Calculated properties

| formula | case | functional | remark | ΔE_diss(0 K) [eV] |
|---|---|---|---|---|
| breakup of free Co(CO)2(NO)(NH3)⁻ (a cluster of weakly interacting fragments) into the Co(CO)2(NH3)⁻ anion and neutral NO | - | ωB97M-V//ωB97X-D3(BJ) | not checked against measurements; unsure, as CCSD(T) disagrees; the double hybrid and the other functionals disagree; spin-contaminated | 2.47 |
| gas-phase dissociation MgCp(OtBu)⁺ → Mg(OtBu)⁺ (rearranged) + Cp | - | ωB97M-V//ωB97X-D3(BJ) | not checked against measurements | 2.19 |
| the gas-phase dissociation NiH(iPr-amd)⁺ → NiH + iPr-amd⁺ (rearranged) | iPr-amd: N,N'-diisopropylacetamidinato | ωB97M-V//ωB97X-D3(BJ) | not checked against measurements; a ground state's spin is unsure | 1.22 |
| gas-phase dissociation PH(NEt2)2⁺ → P(NEt2)2⁺ + H | - | ωB97M-V//ωB97X-D3(BJ) | not checked against measurements | 1.32 |
| gas-phase dissociation IrCp(CO)(thf)⁻ (in loosely held pieces) → IrCp(CO)⁻ + THF | thf: tetrahydrofuran | ωB97M-V//ωB97X-D3(BJ) | not checked against measurements | 0.41 |
| gas-phase H-loss channel TeH(NiPr2)⁻ → Te(NiPr2)⁻ + H (parent anion made up of loosely bound fragments) | - | ωB97M-V//ωB97X-D3(BJ) | not checked against measurements | 1.73 |
| gas-phase dissociation MnCp(CO)2(NH3)⁻ (in loosely held pieces) → Mn(CO)2(NH3)⁻ + Cp | - | ωB97M-V//ωB97X-D3(BJ) | not checked against measurements; the double hybrid and the other functionals disagree; a ground state's spin is unsure; spin-contaminated | 4.07 |
| gas-phase dissociation Mn(OH)(Me-amd)⁻ → Mn(OH)⁻ + Me-amd | Me-amd: N,N'-dimethylacetamidinato | ωB97M-V//ωB97X-D3(BJ) | not checked against measurements; spin-contaminated | 2.87 |
| the gas-phase dissociation Fe(CO)4(PMe3)⁺ → Fe(CO)3(PMe3) + CO⁺ | - | ωB97M-V//ωB97X-D3(BJ) | not checked against measurements; the double hybrid and the other functionals disagree; a ground state's spin is unsure | 9.26 |
| the gas-phase dissociation MnCp(CO)(CNMe)⁺ → MnCp(CNMe) + CO⁺ | CNMe: methyl isocyanide | ωB97M-V//ωB97X-D3(BJ) | not checked against measurements; a ground state's spin is unsure; spin-contaminated | 9.41 |
| gas-phase dissociation CrO2(NMe2)2⁺ → CrO2(NMe2) + NMe2⁺ (rearranged) | - | ωB97M-V//ωB97X-D3(BJ) | not checked against measurements; the double hybrid and the other functionals disagree; spin-contaminated | 0.39 |
| the gas-phase dissociation NbHEt4⁻ → NbHEt3 + C2H5⁻ | - | ωB97M-V//ωB97X-D3(BJ) | not checked against measurements | 3.05 |
| gas-phase dissociation PtCl2(PMe3)⁻ → PtCl(PMe3) + Cl⁻ | - | ωB97M-V//ωB97X-D3(BJ) | not checked against measurements; includes a large, rough spin-orbit shift | 1.42 |
| the gas-phase dissociation MgCl(NiPr2)⁺ → MgCl⁺ + NiPr2 | - | ωB97M-V//ωB97X-D3(BJ) | not checked against measurements | 3.45 |
| gas-phase dissociation CoCp(C2Me2)(CO)⁺ → CoCp(C2Me2) + CO⁺ | C2Me2: 2-butyne | ωB97M-V//ωB97X-D3(BJ) | not checked against measurements; the double hybrid and the other functionals disagree; a ground state's spin is unsure | 8.58 |
| gas-phase dissociation NbF5(NMe3)⁺ (in loosely held pieces) → NbF4(NMe3)⁺ + F | - | ωB97M-V//ωB97X-D3(BJ) | not checked against measurements | 3.48 |